DFT results

According to HSE06 on r2SCAN geometries, an In atom (bonded to 5 O; 3.74 Å from the defect) at an O vacancy holding one H (charge -1; as H on metal; the missing O was bonded to 2 In and 1 Ga; nearest metals Ga at 1.9 Å, In at 2.0 Å, In at 3.1 Å, Zn at 3.1 Å and In at 3.8 Å) in amorphous InGaZnO4 of low density (4.75 g/cm³) (remark: such values missed their lab check, which had only other elements; a learned potential made the glass; it may ionize in a larger cell; metals trap two of the electrons, and in HSE06 such forms are almost never as stable as charge +1) has a C_Q(¹¹⁵In) of 127 MHz.